Nb₃Au (No. 223), bismuth dopant on a niobium site (Bi_Nb), 1 in 24; r²SCAN+D3(BJ)-ATM; substitution energy 1.04 eV
Ba₂SrCa (No. 216), scandium dopant on a calcium site (Sc_Ca), 1 in 8; PBEsol; substitution energy 1.06 eV
Ta₄WSe₁₀, bismuth dopant on a tantalum site (Bi_Ta) (site 4 of 4) in a sheet, 1 in 8; vdW-DF-cx (remark: doubtful: it includes the strain energy of another functional's geometry); substitution energy 3.19 eV
quadruple perovskite LaRu₄Cu₃O₁₂, phosphorus dopant on an oxygen site (P_O), 1 in 24; r2SCAN; substitution energy 3.04 eV
MgTl2MnF6 (Fm-3m), O substituting for F, 1 in 18; r2SCAN; substitution energy 2.43 eV
4H-silicon carbide, nickel dopant on a silicon site (Ni_Si) (site 2 of 2), 1 in 16; SevenNet-0 (machine-learned potential); substitution energy 3.26 eV
NiAg₁₁Sn₄ (No. 25), gold dopant on a silver site (Au_Ag) (site 1 of 7), 1 in 22; PBEsol; substitution energy -0.17 eV
MgTe (R3m), Se substituting for Te (site 1 of 3), 1 in 21; PET-OMat-S+D3(BJ) (machine-learned potential); substitution energy -0.76 eV
MoSCl3 (P-1), Se substituting for Cl (site 2 of 3), 1 in 24; MACE-MPA-0+D3(BJ) (machine-learned potential); substitution energy 1.19 eV
PtCoO₂ (No. 166), manganese dopant on a cobalt site (Mn_Co), 1 in 7; r2SCAN; substitution energy -0.92 eV
davemaoite (calcium metasilicate) (No. 221), lutetium dopant on a calcium site (Lu_Ca), 1 in 8; HSE06 (remark: doubtful: it includes the strain energy of another functional's geometry); substitution energy 2.94 eV
SrPdF₆ (No. 148), oxygen dopant on a fluorine site (O_F), 1 in 24; PBEsol; substitution energy 2.94 eV
Ba₂ZnO₃ (No. 15), cobalt dopant on a zinc site (Co_Zn), 1 in 4; TM (remark: doubtful: it includes the strain energy of another functional's geometry); substitution energy 1.11 eV
RhPdIn₂ (No. 123), tin dopant on an indium site (Sn_In), 1 in 16; r2SCAN; substitution energy 0.45 eV
Ta₃NbCo₈ (No. 115), molybdenum dopant on a tantalum site (Mo_Ta) (next to 12 Co and 4 Ta), 1 in 6; LDA (remark: doubtful: it includes the strain energy of another functional's geometry); substitution energy 0.78 eV
2H-YCuO₂ (No. 194), tungsten dopant on a copper site (W_Cu), 1 in 8; AM05 (remark: doubtful: it includes the strain energy of another functional's geometry); substitution energy 3.92 eV
Sc₃IrGa₃ (No. 12), aluminum dopant on a gallium site (Al_Ga) (next to 1 Ga and 3 Ir), 1 in 18; PET-OMAD-S (machine-learned potential); substitution energy -0.08 eV
K₂Ca₂PAs (No. 99), silicon dopant on an arsenic site (Si_As), 1 in 4; r2SCAN; substitution energy 3.24 eV
HgZnTe₂ (No. 1), cadmium dopant on a zinc site (Cd_Zn) (site 1 of 3), 1 in 6; PET-OMAD-S+D3(BJ) (machine-learned potential); substitution energy 0.10 eV
rock salt gallium telluride, selenium dopant on a tellurium site (Se_Te), 1 in 16; PBEsol; substitution energy -0.23 eV
Ba₂Ag₂SeTeF₂ (No. 99), sulfur dopant on a selenium site (S_Se), 1 in 4; r²SCAN+D4 (remark: doubtful: it includes the strain energy of another functional's geometry); substitution energy -0.04 eV
AgCu₂PS₄ (No. 31), lead dopant on a silver site (Pb_Ag), 1 in 4; PBEsol; substitution energy 0.95 eV
CoAg (P3m1), Cu substituting for Ag (site 1 of 2), 1 in 18; PBEsol; substitution energy -0.16 eV
ZrTi₂VN₄ (No. 166), sulfur dopant on a nitrogen site (S_N) (next to 3 Ti and 3 Zr), 1 in 16; r2SCAN; substitution energy 2.32 eV